Relaxed structures from a DFT study of interstitial B in InAlP2 (P-4m2)

They can include metastable forms and reference structures, such as a clean host or a free molecule. Learned potentials proposed many of the starting structures, and made any amorphous part.

A periodic cell (Al12BIn12P24, charge +3), relaxed in r2SCAN with forces of up to 0.14 eV/Å left:
49
Lattice="-4.0164 -8.0328 -5.6938 4.0164 -8.0328 5.6938 -8.0328 4.0164 5.6938" pbc="T T T"
P -4.017 -6.177 -3.997
Al -6.173 -5.854 -2.889
B -4.014 -7.426 -2.496
P -5.75 -7.95 -1.737
P -2.266 -7.951 -1.729
P -2.054 -12.043 -1.597
P -1.982 -3.95 -1.587
P -6.018 -3.952 -1.534
In -8.038 -3.959 -0.024
In -3.98 -3.982 -0.036
In -4.037 -8.013 0.28
P 0.019 -2.095 1.436
P -8.014 -5.957 1.533
P -0.03 -5.994 1.513
P -3.982 -1.975 1.499
P -7.959 -1.946 1.485
P -4.027 -10.102 1.579
P -0.039 -10.076 1.557
P -4.029 -5.923 1.589
Al -10.067 -6.065 2.735
Al -1.968 -2.054 2.723
Al -6.046 -10.036 2.842
Al -2.009 -5.974 2.847
Al -5.975 -1.989 2.787
Al -9.888 -1.852 2.787
Al -2.034 -10.005 2.871
Al -6.044 -6.002 2.86
P -5.938 0.03 4.041
P -6.014 -12.026 4.121
P -6.003 -8.033 4.123
P -2.002 -7.984 4.098
P 1.993 -7.988 4.093
P -6.094 -3.982 4.102
P -2.048 -3.963 4.107
In -0.006 -8.01 5.647
In -8.046 -7.899 5.553
In -0.05 -3.992 5.632
In -7.964 -0.055 5.574
In -3.981 -7.963 5.662
In -4.056 -3.99 5.651
In -7.975 -4.012 5.767
In -4.117 0.051 5.763
P -4.027 -5.976 7.209
P -0.049 -5.986 7.167
P -4 -1.989 7.202
Al -6.004 -5.974 8.502
Al -2.02 -5.967 8.484
Al -6.025 -1.99 8.48
In -4.023 -4.123 11.284

A periodic cell (Al12BIn12P24, charge +1), relaxed in r2SCAN with forces of up to 0.16 eV/Å left:
49
Lattice="-4.0164 -8.0328 -5.6938 4.0164 -8.0328 5.6938 -8.0328 4.0164 5.6938" pbc="T T T"
B -4.011 -8.022 -4.479
P -3.989 -6.237 -3.914
Al -1.933 -10.027 -2.687
Al -6.081 -6.04 -2.718
Al -1.908 -6.013 -2.702
P -1.997 -12.123 -1.564
P -1.965 -8.012 -1.463
P -6.037 -4.001 -1.514
P -2.028 -3.948 -1.529
P -6.066 -8.018 -1.442
In -3.999 -7.987 0.022
In -8.067 -4.007 0.035
In -4.032 -4.007 0.04
In -0.02 -3.77 0.013
P -0.041 -10.183 1.436
P -0.058 -5.895 1.449
P -3.955 -10.03 1.481
P -8.07 -6.006 1.585
P -4.038 -6.012 1.585
P -8.048 -1.984 1.553
P -4.012 -1.989 1.584
P 0.006 -1.774 1.787
Al -5.967 -9.995 2.704
Al -1.987 -10.07 2.82
Al -2.005 -6.013 2.831
Al -6.052 -6.029 2.867
Al -6.046 -1.992 2.861
Al -2.084 -1.979 2.986
P -5.798 -12.066 3.848
P 1.773 -8.066 3.776
P -6.033 -8.083 4.112
P -1.969 -8.051 4.088
P -6.032 -4.011 4.138
P -6.05 0.046 4.134
P -1.995 -4.032 4.153
In -3.99 -8.065 5.615
In 0.048 -8.083 5.65
In -8.03 -8.28 5.688
In -7.992 -4.017 5.744
In -4.02 -4.03 5.67
In 0.022 -4.032 5.683
In -4.081 0.029 5.729
P -3.996 -6.066 7.174
P 0.097 -6.08 7.172
P -4.026 -2.013 7.207
Al -6.068 -6.127 8.363
Al -1.935 -6.099 8.388
Al -6.093 -1.95 8.384
In -4.04 -4.032 10.437

A periodic cell (Al12BIn12P24, charge +1, atomic moments summing to 0.9 μB), relaxed in r2SCAN with forces of up to 0.12 eV/Å left:
49
Lattice="-4.0164 -8.0328 -5.6938 4.0164 -8.0328 5.6938 -8.0328 4.0164 5.6938" pbc="T T T"
P -3.968 -6.257 -3.995
B -3.22 -8.018 -3.423
Al -6.064 -6.04 -2.786
P -2.14 -8.03 -1.673
P -1.982 -12.148 -1.524
P -6.055 -8.03 -1.499
P -6.034 -4.016 -1.537
P -2.001 -3.931 -1.519
In -4.043 -8.021 0.04
In -8.052 -4.019 0.038
In -4.03 -4.004 0.014
P -3.999 -10.053 1.532
P -0.033 -10.098 1.487
P -0.026 -5.977 1.483
P -7.98 -1.984 1.54
P -7.988 -6.038 1.56
P -4.003 -6.011 1.559
P -3.998 -1.995 1.564
P 0.069 -1.76 1.696
Al -2.009 -10.062 2.839
Al -6.004 -10.043 2.807
Al -1.996 -6.013 2.833
Al -9.914 -6.137 2.897
Al -5.999 -6.037 2.856
Al -6 -1.995 2.857
Al -2.027 -1.978 2.896
Al -9.914 -1.899 2.88
P 1.897 -8.043 4.042
P -5.971 -12.057 4.083
P -5.991 -8.063 4.127
P -1.983 -8.035 4.1
P -6.026 -4.017 4.124
P -1.993 -4.013 4.129
P -6.009 0.024 4.137
In -7.972 -8.141 5.69
In -3.974 -8.028 5.66
In -0.021 -8.04 5.704
In -8.038 -4.021 5.654
In -4.01 -4.021 5.677
In 0.002 -4.026 5.688
In -4.031 -0.013 5.718
In -7.991 0.108 5.695
P -4.01 -6.031 7.22
P 0.017 -6.031 7.232
P -4.015 -2.028 7.238
Al -6.041 -6.032 8.471
Al -1.993 -6.037 8.5
Al -6.044 -2.021 8.477
In -4.061 -4.014 11.098

A periodic cell (Al12BIn12P24, charge -1), relaxed in r2SCAN with forces of up to 0.27 eV/Å left:
49
Lattice="-4.0164 -8.0328 -5.6938 4.0164 -8.0328 5.6938 -8.0328 4.0164 5.6938" pbc="T T T"
B -3.374 -7.995 -4.499
P -3.918 -6.239 -3.879
Al -1.925 -10.115 -2.652
Al -6.022 -5.972 -2.75
Al -1.91 -5.909 -2.667
P -1.956 -12.195 -1.502
P -6.051 -8.008 -1.496
P -1.937 -8.005 -1.498
P -6.248 -4.003 -1.467
P -2.022 -3.872 -1.454
In -8.072 -7.967 -0.005
In -3.978 -7.983 -0.029
In -4.169 -3.981 -0.048
In 0.005 -3.709 0.065
In -9.105 -3.998 0.523
P -0.023 -10.188 1.44
P -3.939 -10.02 1.439
P -0.032 -5.889 1.441
P -4.029 -5.998 1.541
P -8.065 -6.049 1.623
P -8.041 -1.952 1.595
P -4.009 -1.997 1.576
P 0.099 -1.726 1.791
Al -5.963 -10.012 2.656
Al -1.988 -10.15 2.837
Al -6.034 -6.038 2.842
Al -2 -6.013 2.798
Al -6.033 -1.994 2.858
Al -2.009 -1.962 2.896
P -5.787 -12.079 3.72
P 1.785 -8.065 3.791
P -6.027 -8.105 4.092
P -1.97 -8.062 4.051
P -6.02 -4.023 4.129
P -1.979 -4.022 4.113
P -6.057 0.048 4.131
In -3.984 -8.112 5.588
In 0.033 -8.095 5.636
In -3.996 -4.035 5.646
In -7.98 -8.327 5.747
In 0.017 -4.058 5.68
In -7.997 -4.024 5.738
P -3.996 -6.088 7.131
P 0.099 -6.106 7.157
P -4.023 -2.001 7.157
Al -6.049 -6.117 8.375
Al -1.941 -6.112 8.356
Al -6.069 -1.966 8.39
In -4.028 -4.014 10.482

A periodic cell (Al12BIn12P24, atomic moments summing to 0.4 μB), relaxed in r2SCAN with forces of up to 0.22 eV/Å left:
49
Lattice="-4.0164 -8.0328 -5.6938 4.0164 -8.0328 5.6938 -8.0328 4.0164 5.6938" pbc="T T T"
Al -5.996 -6.085 -2.951
Al -2.061 -10.009 -2.728
Al -2.058 -6.029 -2.725
P -2.034 -12.066 -1.513
P -6.083 -7.989 -1.527
P -2.092 -3.993 -1.473
P -2.074 -8.015 -1.442
In -8.216 -4.026 -0.834
In -0.01 -12.066 0.007
In -4.089 -7.997 0.047
In -0.015 -7.992 0.032
In -11.997 -4.051 -0.008
In -8.076 -7.753 0.068
In -4.129 -4.003 0.069
In -0.059 -3.998 0.05
B -8.345 -4.008 1.313
P 0.053 -14.096 1.521
P -4.058 -10.042 1.528
P 0.01 -10.032 1.514
P -4.069 -6.011 1.613
P -0.047 -6.01 1.601
P -4.052 -1.985 1.595
P -0.01 -1.986 1.604
P -8.024 -5.796 1.834
P -8.02 -2.225 1.835
Al -6.128 -9.972 2.702
Al -2 -10.014 2.754
Al 1.984 -10.071 2.856
Al -2.056 -6.035 2.891
Al 1.981 -6.012 2.861
Al -2.043 -1.988 2.885
Al -5.978 -6.038 3.022
Al -5.968 -1.979 3.013
P -6.349 -12.077 3.729
P -1.915 -12.07 3.932
P -2.05 -8.086 4.146
P 2.017 -8.048 4.121
P -6.02 -8.127 4.174
P -6.005 -4.003 4.245
P -2.047 -4.012 4.163
P -6.06 0.086 4.205
In -0.002 -8.075 5.645
In -0.034 -4.036 5.695
In -4.035 -8.32 5.752
In -4.014 -4.021 5.773
P -4.103 -6.179 7.153
P -0.018 -6.072 7.201
P -4.11 -1.87 7.159
Al -2.096 -6.134 8.381

A periodic cell (Al12BIn12P24, charge +2, atomic moments summing to 0.5 μB), relaxed in r2SCAN with forces of up to 0.11 eV/Å left:
49
Lattice="-4.0164 -8.0328 -5.6938 4.0164 -8.0328 5.6938 -8.0328 4.0164 5.6938" pbc="T T T"
P -4.011 -6.229 -3.981
B -4.002 -8.031 -2.853
Al -6.113 -5.938 -2.845
P -5.808 -8.031 -1.698
P -2.197 -8.04 -1.693
P -2.013 -12.111 -1.544
P -6.03 -3.995 -1.521
P -2 -3.953 -1.518
In -7.978 -8.049 -0.014
In -0.032 -8.036 0.007
In -8.035 -4.001 0.026
In -4.023 -4.018 0.013
In -4.006 -8.03 0.176
P -0.038 -10.082 1.537
P -7.973 -6.04 1.524
P -0.03 -5.985 1.526
P -8.01 -1.985 1.545
P -4.045 -2.001 1.542
P -4.01 -10.088 1.574
P -4.019 -5.988 1.6
P 0.016 -1.807 1.704
Al -6.023 -10.052 2.841
Al -9.931 -6.127 2.844
Al -2.088 -2.091 2.844
Al -2.016 -10.046 2.872
Al -6.03 -6.04 2.884
Al -2.007 -6.026 2.867
Al -6.032 -2.006 2.853
Al -9.946 -1.912 2.869
P -5.979 -12.06 4.114
P -2 -8.034 4.127
P 1.963 -8.029 4.088
P -6.078 -4.017 4.137
P -5.966 0.023 4.127
P -6.016 -8.066 4.154
P -2.043 -4.04 4.156
In -8.024 -8.073 5.686
In -3.993 -8.021 5.683
In -0.008 -8.032 5.689
In -4.058 -4.036 5.697
In -0.024 -4.012 5.669
In -7.984 0.042 5.68
P -4.026 -6.031 7.243
P -0.02 -6.016 7.21
P -3.997 -2.017 7.22
Al -6.033 -6.018 8.507
Al -2.007 -6.019 8.506
Al -6.024 -2.014 8.489
In -4.02 -4.019 11.211

A periodic cell (Al12BIn12P24, charge -3), relaxed in r2SCAN with forces of up to 0.29 eV/Å left:
49
Lattice="-4.0164 -8.0328 -5.6938 4.0164 -8.0328 5.6938 -8.0328 4.0164 5.6938" pbc="T T T"
B -3.462 -8.014 -4.503
P -3.945 -6.25 -3.937
Al -6.044 -5.951 -2.796
Al -1.943 -5.938 -2.717
Al -1.928 -10.088 -2.583
P -1.967 -12.183 -1.482
P -6.084 -7.96 -1.487
P -1.886 -7.97 -1.456
P -6.277 -3.978 -1.517
P -2.099 -3.944 -1.515
In -3.979 -7.956 -0.065
In -4.186 -4.019 -0.109
In -8.092 -7.979 0.018
In 0.064 -7.931 0.109
In -9.205 -4.001 0.571
P -0.029 -10.153 1.413
P -3.97 -9.983 1.418
P -0.013 -5.726 1.393
P -4.039 -5.989 1.546
P -3.968 -2.029 1.517
P -8.023 -1.979 1.583
P -8.089 -6.052 1.651
P 0.086 -1.653 2.001
Al -5.961 -10.038 2.705
Al -1.995 -10.121 2.799
Al -1.965 -5.979 2.759
Al -5.974 -2.048 2.812
Al -6.043 -6.054 2.853
Al -2.026 -1.944 2.942
P -5.591 -12.069 3.739
P 1.847 -8.028 3.807
P -1.959 -8.037 4.03
P -6.019 -8.109 4.11
P -6.009 -4.043 4.139
P -1.999 -4.019 4.137
P -5.993 -0.063 4.085
In -3.961 -8.11 5.599
In 0.081 -8.088 5.6
In -8.037 0.649 5.552
In -7.993 -8.328 5.744
In -4.001 -4.054 5.688
In 0.006 -4.056 5.701
P -4.009 -6.105 7.173
P 0.051 -6.121 7.154
P -4.016 -2.007 7.194
Al -6.089 -6.1 8.422
Al -6.095 -1.955 8.399
Al -1.964 -6.12 8.453
In -3.921 -4.627 10.438

A periodic cell (Al12BIn12P24, charge -2, atomic moments summing to 0.4 μB), relaxed in r2SCAN with forces of up to 0.28 eV/Å left:
49
Lattice="-4.0164 -8.0328 -5.6938 4.0164 -8.0328 5.6938 -8.0328 4.0164 5.6938" pbc="T T T"
B -3.428 -8.015 -4.518
P -3.936 -6.256 -3.931
Al -6.03 -5.962 -2.784
Al -1.939 -5.921 -2.694
Al -1.921 -10.101 -2.607
P -1.963 -12.185 -1.49
P -6.067 -7.982 -1.495
P -1.917 -7.983 -1.476
P -6.259 -3.995 -1.497
P -2.066 -3.901 -1.486
In -4.182 -3.995 -0.074
In -8.075 -7.972 0.013
In -3.983 -7.966 -0.042
In 0.044 -7.981 0.08
In -9.164 -3.997 0.559
P -0.03 -10.176 1.416
P -3.959 -9.998 1.431
P -0.019 -5.795 1.41
P -4.033 -5.988 1.546
P -8.074 -6.046 1.641
P -8.038 -1.961 1.595
P -3.995 -2.005 1.552
P 0.093 -1.697 1.909
Al -5.965 -10.022 2.691
Al -1.991 -10.139 2.813
Al -1.977 -5.996 2.776
Al -6.011 -2.01 2.844
Al -6.036 -6.039 2.851
Al -2.026 -1.956 2.925
P -5.649 -12.071 3.732
P 1.817 -8.041 3.792
P -1.963 -8.052 4.036
P -6.021 -8.1 4.103
P -6.017 -4.026 4.139
P -1.99 -4.023 4.128
P -6.026 0.011 4.118
In -3.968 -8.107 5.596
In 0.064 -8.092 5.609
In -7.987 -8.336 5.736
In 0.012 -4.054 5.692
In -3.999 -4.041 5.671
In -8.041 0.499 5.668
P 0.078 -6.117 7.147
P -4.002 -6.092 7.157
P -4.018 -2.002 7.182
Al -6.079 -6.1 8.395
Al -1.942 -6.106 8.401
Al -6.081 -1.956 8.398
In -3.955 -4.459 10.428

A periodic cell (Al12BIn12P24, charge +3), relaxed in r2SCAN:
49
Lattice="-4.0164 -8.0328 -5.6938 4.0164 -8.0328 5.6938 -8.0328 4.0164 5.6938" pbc="T T T"
P -4.013 -6.242 -3.974
B -4.005 -8.031 -2.858
Al -6.122 -5.929 -2.845
P -5.787 -8.03 -1.716
P -2.214 -8.041 -1.712
P -2.029 -12.114 -1.543
P -6.023 -3.998 -1.517
P -2.004 -3.958 -1.517
In -8.028 -8.054 0.042
In -8.023 -3.99 0.024
In -4.025 -4.014 0.021
In 0.022 -8.035 0.061
In -4.01 -8.033 0.196
P -7.971 -6.028 1.522
P -0.032 -5.971 1.549
P -8.009 -1.98 1.542
P -4.046 -2 1.541
P -4.009 -10.097 1.572
P -0.041 -10.097 1.557
P -4.021 -5.983 1.6
P 0.006 -1.795 1.71
Al -6.016 -10.057 2.841
Al -9.933 -6.129 2.84
Al -2.101 -2.099 2.847
Al -6.033 -2.007 2.843
Al -2.027 -10.05 2.883
Al -6.029 -6.042 2.882
Al -2.023 -6.023 2.879
Al -9.939 -1.91 2.86
P -5.968 -12.055 4.122
P -5.998 -8.071 4.146
P -1.999 -8.034 4.124
P 1.95 -8.034 4.09
P -6.09 -4.014 4.131
P -5.939 0.034 4.109
P -2.055 -4.037 4.161
In -8.019 -8.016 5.625
In -7.971 -0.015 5.621
In -3.982 -8.016 5.686
In -0.018 -8.032 5.69
In -4.067 -4.047 5.695
In -0.039 -4.018 5.674
P -4.022 -6.032 7.245
P -0.017 -6.017 7.206
P -3.991 -2.034 7.226
Al -6.021 -6.019 8.508
Al -2.001 -5.998 8.497
Al -6.017 -2.022 8.498
In -4.021 -4.015 11.189

A periodic cell (Al12BIn12P24, charge +2, atomic moments summing to 0.5 μB), relaxed in r2SCAN:
49
Lattice="-4.0164 -8.0328 -5.6938 4.0164 -8.0328 5.6938 -8.0328 4.0164 5.6938" pbc="T T T"
Al -5.904 -6.232 -2.859
P -1.95 -12.136 -1.655
P -6.031 -8.195 -1.568
P -1.976 -8.141 -1.622
P -2.013 -4.097 -1.634
In -3.965 -8.168 -0.094
In -3.966 -4.099 -0.062
In -8.115 -4.093 0.008
In -0.044 -0.095 -0.01
P 0.028 -14.141 1.503
P 0.039 -10.093 1.483
P -4.06 -6.156 1.452
P -8.027 -6.119 1.489
P -0.008 -6.1 1.482
P -8.031 -2.081 1.51
P -0.016 -2.109 1.502
P -4.056 -2.039 1.455
P -3.986 -10.352 1.661
B -3.515 -12.123 2.439
Al -2.026 -6.097 2.735
Al -2.029 -2.101 2.748
Al -1.885 -9.977 2.819
Al -10.038 -6.107 2.759
Al -6.044 -6.114 2.797
Al -10.032 -2.105 2.801
Al -6.036 -2.084 2.797
Al -6.104 -10.137 2.871
P -2.176 -12.115 3.953
P -2.104 -4.103 4.026
P -6.031 -8.109 4.098
P 2.018 -8.089 4.079
P -2.03 -8.024 4.13
P -6.011 -4.099 4.06
P -6.025 -0.083 4.081
P -6.09 -12.125 4.152
In -0.021 -4.102 5.37
In 0.032 -8.068 5.6
In -8 -4.077 5.616
In -8.037 -0.081 5.63
In -4.044 -0.088 5.649
In -8.034 -8.108 5.664
In -4.05 -8.108 5.672
In -4.05 -4.099 5.658
P -4.018 -6.092 7.201
P -4.018 -2.091 7.183
P 0.034 -5.855 7.364
Al -6.016 -6.089 8.491
Al -6.026 -2.095 8.452
Al -2.08 -6.078 8.565

A periodic cell (Al12BIn12P24, charge +1), relaxed in r2SCAN with forces of up to 0.14 eV/Å left:
49
Lattice="-4.0164 -8.0328 -5.6938 4.0164 -8.0328 5.6938 -8.0328 4.0164 5.6938" pbc="T T T"
Al -6.047 -6.078 -2.872
Al -2.093 -10.063 -2.819
Al -2.047 -6.047 -2.845
P -2.037 -12.097 -1.569
P -6.078 -4.124 -1.562
P -6.027 -7.984 -1.468
P -2.066 -8.041 -1.531
P -2.04 -4.049 -1.532
In -4.084 -3.891 -0.051
In -8.075 -4.015 0
In -0.047 -4.032 0.035
In -3.99 -7.956 0.119
P 0.317 -6.156 1.412
P -0.021 -14.107 1.538
P -4.007 -10.107 1.471
P 0.022 -10.133 1.52
P -8.094 -1.992 1.527
P -8.154 -6.011 1.551
P -4.137 -5.817 1.63
P -4.072 -1.982 1.601
P -0.081 -2.043 1.599
Al -2.001 -10.258 2.763
Al -5.962 -10.066 2.821
Al -1.373 -6.703 2.838
Al -6.181 -5.995 2.844
Al -6.112 -1.971 2.839
B -2.798 -5.284 2.855
Al -2.091 -1.89 2.874
P -6.035 -12.066 4.115
P 2.042 -8.09 4.134
P -6.031 -8.034 4.077
P -6.08 -4.005 4.089
P -2.27 -3.939 4.057
P -6.08 0.015 4.146
P -1.946 -8.417 4.226
In -4.045 -8.025 5.644
In -8.043 -4.162 5.611
In -0.113 -4.091 5.563
In -8.033 -8.114 5.654
In 0.075 -8.079 5.734
In -4.182 -3.974 5.748
In -4.073 0.019 5.693
In -8.01 3.956 5.703
P -4.024 -6.032 7.203
P -0.034 -6.038 7.207
P -3.934 -1.982 7.245
Al -6.011 -6.08 8.527
Al -2.026 -6.033 8.518
Al -5.87 -2.058 8.565

A periodic cell (Al12BIn12P24, atomic moments summing to 0.4 μB), relaxed in r2SCAN with forces of up to 0.20 eV/Å left:
49
Lattice="-4.0164 -8.0328 -5.6938 4.0164 -8.0328 5.6938 -8.0328 4.0164 5.6938" pbc="T T T"
B -4.062 -8.018 -4.448
P -3.988 -6.236 -3.875
Al -1.95 -10.053 -2.703
Al -6.057 -6.012 -2.742
Al -1.936 -5.988 -2.709
P -1.965 -12.143 -1.547
P -6.066 -8.012 -1.472
P -1.952 -8.014 -1.482
P -6.071 -3.985 -1.493
P -2.008 -3.929 -1.504
In 0.015 -12.338 0.036
In -3.996 -7.983 -0.011
In -8.121 -4 0.041
In -4.041 -3.995 0.029
In 0.033 -8.036 0.052
In -0.012 -3.729 0.053
P -0.042 -10.19 1.436
P -0.055 -5.889 1.446
P -3.953 -10.022 1.467
P -8.069 -6.01 1.581
P -4.035 -6.012 1.574
P -8.055 -1.98 1.561
P -4.01 -1.986 1.587
P 0.014 -1.771 1.82
Al -5.966 -10.004 2.695
Al -1.99 -10.072 2.824
Al -2.002 -6.014 2.831
Al -6.051 -6.037 2.859
Al -6.048 -1.989 2.858
Al -2.052 -1.99 2.957
P 1.783 -8.066 3.743
P -5.824 -12.073 3.827
P -6.034 -8.092 4.112
P -1.951 -8.05 4.09
P -6.033 -4.015 4.133
P -6.059 0.046 4.138
P -2.003 -4.041 4.16
In -3.979 -8.075 5.605
In 0.1 -8.081 5.65
In -4.022 -4.039 5.671
In 0.03 -4.038 5.672
In -4.066 0.034 5.711
P -4.002 -6.079 7.169
P 0.096 -6.079 7.171
P -4.025 -2.01 7.193
Al -6.071 -6.132 8.367
Al -1.938 -6.103 8.381
Al -6.09 -1.95 8.383
In -4.055 -4.025 10.494

A periodic cell (Al12BIn12P24, charge +1), relaxed in r2SCAN with forces of up to 0.10 eV/Å left:
49
Lattice="-4.0164 -8.0328 -5.6938 4.0164 -8.0328 5.6938 -8.0328 4.0164 5.6938" pbc="T T T"
Al -5.917 -6.197 -2.904
P -6.19 -4.101 -1.728
P -1.968 -12.143 -1.645
P -6.012 -8.167 -1.604
P -2.005 -8.136 -1.598
P -2.04 -4.095 -1.613
In -4.071 -4.096 -0.091
In -4.003 -8.182 -0.028
In -8.019 -4.089 0.094
P 0.058 -14.158 1.468
P 0.028 -10.101 1.487
P -8.023 -6.139 1.518
P -4.048 -6.128 1.46
P -0.013 -6.109 1.486
P -8.028 -2.055 1.538
P -4.04 -2.06 1.452
P 0.017 -2.084 1.467
P -4.006 -10.306 1.635
Al -2.01 -2.084 2.733
B -3.988 -12.127 2.769
Al -6.1 -10.049 2.789
Al -1.922 -10.031 2.812
Al -10.042 -6.108 2.783
Al -6.02 -6.104 2.804
Al -2.028 -6.099 2.755
Al -10.041 -2.099 2.822
Al -6.01 -2.088 2.8
P -5.833 -12.125 3.961
P -2.04 -4.089 4.025
P -6.032 -8.091 4.105
P -1.999 -8.051 4.112
P 2.039 -8.1 4.077
P -6.009 -4.095 4.072
P -6.04 -0.102 4.094
In -0.001 -4.1 5.474
In -4.021 -8.116 5.638
In -8.011 -4.087 5.62
In -4.008 -4.091 5.63
In -8.058 -0.088 5.638
In -4.021 -0.068 5.611
In -8.038 -8.104 5.66
In 0.037 -8.041 5.658
P -4.039 -6.098 7.175
P -4.04 -2.076 7.158
P 0.025 -5.919 7.325
Al -2.072 -6.172 8.478
Al -6.025 -6.101 8.491
Al -6.032 -2.098 8.455
In -3.941 -4.107 11.277

A periodic cell (Al12BIn12P24, charge +1), relaxed in r2SCAN with forces of up to 0.35 eV/Å left:
49
Lattice="-4.0164 -8.0328 -5.6938 4.0164 -8.0328 5.6938 -8.0328 4.0164 5.6938" pbc="T T T"
Al -6.042 -6.008 -2.882
Al -2.006 -10.028 -2.837
P -1.973 -8.01 -1.557
P -6.063 -4 -1.612
P -1.973 -4.025 -1.579
P -2.044 -12.037 -1.549
P -6.012 -7.955 -1.515
In -4.028 -4.008 -0.158
In -0.027 -12.047 0.008
In -3.969 -7.952 0.026
In -8.03 -4.005 -0.005
In -0.005 -4.002 0.026
P -0.008 -14.052 1.548
P -4.043 -10.001 1.513
P 0.014 -10.024 1.528
P -8.055 -6.012 1.54
P 0.063 -6.036 1.531
P -8.051 -1.99 1.522
P 0.029 -1.982 1.549
P -3.993 -5.825 1.694
P -4.006 -2.183 1.694
Al -2.011 -10.025 2.794
Al 2.004 -10.039 2.848
Al -6.09 -6.078 2.847
Al -1.896 -6.117 2.847
B -3.931 -4.023 2.832
Al -10.041 -2.008 2.82
Al -6.093 -1.937 2.85
Al -6.01 -10.031 2.863
Al 2.01 -6.024 2.888
Al -1.916 -1.898 2.876
P -5.83 -4.006 4.024
P -2.196 -4.007 4.011
P -6.014 -12.041 4.131
P -1.995 -8.078 4.157
P -6.043 -8.043 4.156
P 2.012 -8.049 4.158
P -6.03 0.026 4.165
In -7.948 -4.016 5.639
In -8.014 -12.03 5.684
In 0.018 -8.1 5.733
In -4.025 -8.013 5.673
In -0.059 -4.008 5.665
In -4.022 0 5.7
In -4.016 -3.999 5.858
P -0.034 -6.042 7.215
P -4.011 -6.05 7.276
P -4.013 -1.968 7.299
Al -2.004 -6.018 8.559

A periodic cell (Al12BIn12P24, charge +1), relaxed in r2SCAN with forces of up to 0.19 eV/Å left:
49
Lattice="-4.0164 -8.0328 -5.6938 4.0164 -8.0328 5.6938 -8.0328 4.0164 5.6938" pbc="T T T"
Al -5.947 -6.04 -2.876
P -2.055 -8.129 -1.567
P -6.02 -8.037 -1.58
P -6.012 -4.009 -1.618
P -1.998 -11.99 -1.471
P -1.927 -4.404 -1.457
In -0.059 -7.893 -0.06
In -7.992 -8.079 0.01
In -4.046 -8.022 0.003
In -8.013 -4.085 -0.04
In -4.029 -3.999 -0.044
In 0.036 -11.959 0.113
P 0.022 -14.115 1.462
P -8.04 -6.062 1.539
P -4.062 -5.999 1.533
P -7.995 -2.086 1.518
P -4.008 -2.006 1.515
P -0.02 -2.013 1.511
P -4.12 -10.019 1.555
P -0.116 -9.818 1.618
P -0.041 -5.992 1.599
Al -2.147 -9.999 2.849
B 1.223 -9.302 2.844
Al -10.05 -6.068 2.82
Al -2.077 -5.977 2.843
Al -10.022 -2.216 2.757
Al -5.998 -2.051 2.836
Al -2.011 -2.008 2.828
Al -6.093 -10.05 2.877
Al -6.051 -6.037 2.851
Al 1.939 -5.898 2.873
P 1.768 -7.949 4.048
P -6.032 -12.085 4.125
P -2.046 -8.009 4.094
P -5.972 -0.044 4.134
P -6.066 -8.029 4.166
P -6.038 -4.037 4.162
P -2.053 -3.991 4.152
In -4.008 -8.158 5.617
In -0.14 -7.985 5.744
In -4.052 -4.019 5.736
In -0.042 -3.986 5.695
In -7.934 -0.039 5.735
P -3.694 -6.141 7.12
P 0.097 -5.991 7.241
P -4.082 -2.026 7.297
Al -5.384 -6.704 8.544
Al -1.838 -6.063 8.564
In -4.108 -4.088 11.252

A periodic cell (Al12BIn12P24, atomic moments summing to 0.4 μB), relaxed in r2SCAN with forces of up to 0.20 eV/Å left:
49
Lattice="-4.0164 -8.0328 -5.6938 4.0164 -8.0328 5.6938 -8.0328 4.0164 5.6938" pbc="T T T"
Al -2.628 -9.432 -2.821
Al -6.048 -6.017 -2.844
Al -2.056 -5.879 -2.805
P -1.72 -12.177 -1.688
P -6.015 -8.045 -1.586
P -6.074 -4.05 -1.487
P -2.011 -3.928 -1.509
P -2.127 -7.717 -1.381
In -3.843 -12 -0.159
In -0.014 -8.084 -0.009
In -4.031 -3.996 0.017
In -4.132 -7.954 0.129
In -8.063 -4.184 0.157
P -0.331 -1.91 1.432
P -3.962 -10.064 1.517
P 0.068 -6.032 1.518
P -0.008 -14.072 1.589
P 0.003 -10.079 1.552
P -7.844 -6.298 1.641
P -3.94 -5.959 1.624
P -8.092 -2.077 1.606
P -4.158 -1.989 1.563
B -9.22 -6.778 2.842
Al -1.91 -6.033 2.841
Al -2.183 -2.006 2.838
Al -5.95 -10.113 2.85
Al -1.994 -10.078 2.873
Al -5.89 -6.084 2.929
Al -6.105 -2.04 2.896
P -1.971 -8.05 4.129
P 1.977 -8.052 4.092
P -1.95 -4.016 4.108
P -5.993 -12.101 4.187
P -5.923 -8.113 4.166
P -6.019 -4.06 4.177
P -6.008 -0.004 4.151
In -7.922 -8.087 5.73
In -3.941 -8.124 5.724
In 0.013 -8.028 5.701
In -3.951 -4.107 5.67
In -3.971 -0.127 5.658
In -7.993 0.023 5.721
P -3.99 -6.087 7.243
P 0.026 -5.97 7.179
P -3.925 -2.119 7.22
Al -6.009 -6.023 8.525
Al -1.977 -6.033 8.523
Al -5.945 -2.109 8.458
In -4.067 -3.928 11.299
